Calculated properties

PdNiInSb (P4mm) / r2SCAN / near-Fermi-level density of states (DOS, window half-width ≈ 0.2 eV) 0.382 states/eV per atom / mean magnitude of the group velocity on the Fermi surface 5.758 10⁵ m/s
Gd3S2F4 (I4/mmm) / r2SCAN (remark: doubtful: the average over energy may be far from the value at the Fermi level itself, and can even change the other way) / near-Fermi-level density of states (DOS, window half-width ≈ 0.2 eV) 1.189 states/eV per atom
Y2WMoSi2C (Cm), -1% uniaxial strain along [001] / SOGGA11 / near-Fermi-level density of states (DOS, window half-width ≈ 0.2 eV) 0.284 states/eV per atom / ΔE vs. the undeformed cell 0.993 meV per atom / σ (uniaxial, tension positive) -1.592 GPa
rock-salt VN (Fm-3m), at 16 GPa / PBEsol / near-Fermi-level density of states (DOS, window half-width ≈ 0.2 eV) 0.741 states/eV per atom / mean magnitude of the group velocity on the Fermi surface 4.847 10⁵ m/s